DFT results

Calculations on Cl on As's site in cubic BAs (F-43m) with DD-RSH-CAM yield an emission width at 300 K (electron capture at charge +1) of 0.18 eV.